DFT results

V$_{5}$Cr$_{3}$, (110) film, around 8 angstroms thick, outermost chromium swapped out for molybdenum | HSE06 (remark: doubtful) | density of states within about 0.2 eV of the Fermi level 0.510 states/eV per atom
PtCu3 in I4/mmm, (100) surface, 5.6 Å film | WC | density of states within about 0.2 eV of the Fermi level 0.343 states/eV per atom
Ti$_{2}$Ge(10$\bar{1}$0) in P$\bar{6}$2m, film 11.9 angstroms in thickness | PBEsol | density of states within about 0.2 eV of the Fermi level 1.014 states/eV per atom
La$_{2}$Pd$_{2}$In in P4/mbm | r2SCAN (remark: doubtful) | density of states within about 0.2 eV of the Fermi level 0.540 states/eV per atom